Simulation summary

## NaAsO3NH3 (space group No. 173)
r2SCAN meta-GGA results
atomic volume: 10.3 Å3/atom